SnTiPb2O6 (space group P4/mmm)
functional: LAK
hole effective mass m_h* harmonically averaged over directions: 0.536 m₀

CdMg5O6 (space group Cm), constrained to the Mg5ZnO6 lattice
functional: DFT-PBEsol
hole effective mass m_h* harmonically averaged over directions: 2.778 m₀

alpha-AlH3, uniaxially strained by +1% along [0001]
functional: DFT-r2SCAN
remark: doubtful
hole effective mass m_h* harmonically averaged over directions: 2.424 m₀

InGa3N4 (space group Pm), +2% uniaxial strain along [010], other dimensions held
functional: DFT (LDA)
hole effective mass m_h* harmonically averaged over directions: 0.265 m₀

SnSi5C6 (space group C2), at 10 GPa
functional: GLLB-SC
hole effective mass m_h* harmonically averaged over directions: 0.601 m₀

GaBN2 (space group R3m), external pressure of 5 GPa
functional: DFT (LDA)
hole effective mass m_h* harmonically averaged over directions: 0.609 m₀

ordered Ge0.5Si0.5O2 (space group Cmmm), external pressure of 8 GPa
functional: DFT-PBE
hole effective mass m_h* harmonically averaged over directions: 1.276 m₀

RbCl (space group Pm-3m), +1% biaxial strain in the (110) plane, other dimensions held
functional: PBEsol+SOC
remark: doubtful
hole effective mass m_h* harmonically averaged over directions: 1.433 m₀

paraelectric TaLiO3
functional: DFT-PBEsol
hole effective mass m_h* harmonically averaged over directions: 1.698 m₀

Na4BN2Cl (space group P4/mmm), constrained to the Ag4BN2Cl lattice
functional: DFT-PBEsol
remark: doubtful
hole effective mass m_h* harmonically averaged over directions: 2.516 m₀

SiH (space group P-3m1), -3% (0001) biaxial strain
functional: DFT (LDA)
hole effective mass m_h* harmonically averaged over directions: 0.288 m₀
energy relative to the unstrained structure: 13.78 meV atom⁻¹
average of the two in-plane principal stresses (tension taken as positive): -4.791 GPa

Al2GaB2N5 (space group Cm), uniaxially strained by -1% along [001]
functional: DFT (LDA)
remark: doubtful
hole effective mass m_h* harmonically averaged over directions: 0.847 m₀